Simulation summary

Crystal & Space group & System & Theory & Remark & Result & experimental value \\
\hline
orthorhombic InS & Pnnm, No. 58 & yttrium-on-indium substitution (Y$_\text{In}$), substituted fraction x = 1/16 & HSE06 hybrid DFT & - & calculated largest energy gap near the Fermi level 1.632 eV; calculated HOMO-LUMO gap 1.632 eV & undoped InS (orthorhombic, Pnnm): band gap 1.9 eV \\
HfZr2S3Te3 & P1 & - & rVV10 & - & lowest Γ-point phonon frequency excluding acoustic modes (imaginary reported as negative) 51.89 1/cm & - \\
tetragonal Cu$_{2}$Ca$_{3}$ & P4/mbm, No. 127 & sodium-on-calcium substitution (Na$_\text{Ca}$) (6-fold site), substituted fraction x = 1/18 & DFT (PBEsol) & - & average DOS within approximately ±0.4 eV of the Fermi level 0.652 states/eV per atom & - \\
trigonal PtZrSe$_{2}$Te$_{2}$ & P3m1, No. 156 & iodine-on-selenium substitution (I$_\text{Se}$) (next to 3 Zr), substituted fraction x = 1/8 & HSE06+D3(BJ) & - & average DOS within approximately ±0.4 eV of the Fermi level 0.206 states/eV per atom & - \\
monoclinic ordered InTe$_{0.5}$Se$_{0.5}$ & Cm, No. 8 & sheet, 2-layer-thick film & r2SCAN+D4 & doubtful & CBM depth below vacuum 4.04 eV & - \\
orthorhombic AgS$_{2}$ & Fmmm, No. 69 & - & r2SCAN+D3(BJ) & - & average DOS within approximately ±0.4 eV of the Fermi level 0.152 states/eV per atom & - \\
BeZnCd8S4Te6 & Pm & - & GLLB-SC & - & directionally averaged hole effective mass (harmonic mean) 0.278 m0 & - \\
orthorhombic Sn$_{3}$AlZn$_{4}$Ca$_{2}$ & C222, No. 21 & - & r2SCAN meta-GGA & - & mean separation ⟨d⟩ between tin and its 8 closest neighbors 2.941 Å & - \\
HfVGe & Fmmm & - & DFT (PBEsol) & doubtful: it relaxed to a cell whose proportions differ from the given one's by over 8% & average DOS within approximately ±0.4 eV of the Fermi level 0.576 states/eV per atom & - \\
Li4Sr4BiSb3 & I4mm & - & PET-MAD-S 1.6 (machine-learned potential) & - & polycrystalline shear wave velocity 2.405 km s⁻¹; Debye temperature Θ$_{D}$ from the average sound velocity 259.6 K & - \\
MnTe2 & P-3m1 & Ti substituting for Mn, 1 in 9 & r2SCAN+rVV10 & - & average DOS within approximately ±0.4 eV of the Fermi level 0.403 states/eV per atom; spin polarization near the Fermi level 61.38 %; net spin magnetisation per cell 25.28 μ_B; maximum local spin moment 3.681 μ_B & - \\
Ir6CoGa5 & Immm & (001) surface, 12.7 Å film & DFT-LDA & - & WF 5.23 eV & - \\
alpha-Li$_{2}$O & - & iron-on-lithium substitution (Fe$_\text{Li}$), substituted fraction x = 1/32 & r2SCAN meta-GGA & - & lattice constant a 4.601 Å; average bond length at the dopant site (4 nearest neighbors) 2.100 Å; per-atom volume change ΔV/V$_{0}$ 1.845 % & - \\
Sc$_{2}$Sb & - & (101) film, approx. thickness 7 Å, Cu instead of the outermost Sc & OFR2 & - & WF 4.25 eV & - \\
Ge7Si & P21/m & B substituting for Si, 1 in 4 & GFN1-xTB (tight binding) & - & calculated HOMO-LUMO gap 0.000 eV & - \\
MgPd14In & P4/mmm & neutral In-on-Pd antisite (site 4 of 5), 32-atom cell, from the pure elements & rev-vdW-DF2 & doubtful: it includes the strain energy of another functional's geometry & energy of formation -0.41 eV & - \\
monoclinic Pt$_{3}$V$_{2}$Se$_{5}$Te$_{5}$ & Cm, No. 8 & sheet, 1-layer & rVV10 & - & formation energy -0.24 eV/atom & - \\
orthorhombic AgCuNa$_{4}$Cs$_{2}$O$_{4}$ & Cmmm, No. 65 & - & HSE06 hybrid DFT & - & strong-absorption onset (α = 10 μm⁻¹) 4.173 eV; reflectance at 589 nm 9.460 %; refractive index at 589 nm 1.888; extinction coefficient k at 589 nm 0.000; refractive index at 193 nm 1.815; extinction coefficient k at 193 nm 1.075 & - \\
monoclinic GeN$_{3}$Br & P2$_{1}$/m, No. 11 & - & DFT (PBEsol) & - & polycrystalline shear wave velocity 1.505 km s⁻¹; Debye temperature Θ$_{D}$ from the average sound velocity 189.8 K & - \\
hexagonal AlAuNb & P-6m2, No. 187 & - & r2SCAN+SOC & - & average DOS within approximately ±0.4 eV of the Fermi level 0.581 states/eV per atom & - \\
tetragonal InAu$_{12}$Pd$_{3}$ & P4/mmm, No. 123 & neutral palladium-site vacancy (V$_\text{Pd}$) (site 2 of 2), supercell of 32 atoms & WC & - & average DOS within approximately ±0.4 eV of the Fermi level 0.326 states/eV per atom & - \\
Nb4CrSi3 & I4/mcm & (101) surface, 10.9 Å film & HSE06 hybrid DFT & - & WF 4.06 eV & - \\
tetragonal TiCu$_{4}$Te$_{4}$ & I-42m, No. 121 & - & HSE06 hybrid DFT & - & lattice constant a 5.989 Å; c-axis lattice parameter 12.12 Å; ρ 6.209 g/cc; mean nearest-neighbour (NN) spacing 2.575 Å; mean separation ⟨d⟩ between copper and its 4 closest neighbors 2.605 Å & - \\
Ba3In3Ga2 & P63/mmc & neutral In vacancy, 32-atom cell, from the pure elements & HSE06 hybrid DFT & doubtful: it includes the strain energy of another functional's geometry & energy of formation 1.62 eV & - \\
cubic Sn$_{2}$Sc$_{6}$N (111) & Fm-3m, No. 225 & slab thickness = 15.4 Å & r2SCAN meta-GGA & - & mean nearest-neighbour (NN) spacing 2.413 Å; film thickness (nucleus to nucleus) 13.01 Å; shortest interatomic distance d$_{min}$ 2.193 Å & - \\
triclinic AgCa$_{2}$TeO$_{6}$ & P1, No. 1 & - & r2SCAN-L & - & average DOS within approximately ±0.4 eV of the Fermi level 0.264 states/eV per atom & - \\
cubic ZnIrTaMg & F-43m, No. 216 & - & MACE-MPA-0 (machine-learned potential) & - & longitudinal sound speed in the polycrystalline material 4.288 km s⁻¹; polycrystalline shear wave velocity 2.062 km s⁻¹; Debye temperature Θ$_{D}$ from the average sound velocity 274.5 K & - \\
epsilon-InSe & - & niobium-on-selenium substitution (Nb$_\text{Se}$) (site 2 of 2), substituted fraction x = 1/16 & r2SCAN+rVV10 & - & lattice constant a 4.034 Å; c-axis lattice parameter 16.20 Å; average bond length at the dopant site (3 nearest neighbors) 2.700 Å; per-atom volume change ΔV/V$_{0}$ -3.063 % & - \\
trigonal TlRuTeO$_{6}$ & P312, No. 149 & neutral interstitial copper atom (Cu$_\text{i}$), supercell of 27 atoms & HSE12 & - & net spin magnetisation per cell 4 μ_B; maximum local spin moment 1.196 μ_B & - \\
Mg2Y3Au3In & Amm2 & (010) surface, 13.0 Å film & HSE06 hybrid DFT & doubtful: it includes the strain energy of another functional's geometry & surface energy per unit area 1.41 J m⁻² & - \\
tetragonal PtY$_{5}$Se$_{4}$ (100) & I4/mmm, No. 139 & slab thickness = 6.0 Å & DFT (PBEsol) & doubtful & average DOS within approximately ±0.2 eV of the Fermi level 0.724 states/eV per atom & - \\
cubic In$_{2}$Y$_{6}$N & Fm-3m, No. 225 & germanium-on-indium substitution (Ge$_\text{In}$), substituted fraction x = 1/8 & r2SCAN meta-GGA & - & average DOS within approximately ±0.4 eV of the Fermi level 0.762 states/eV per atom & - \\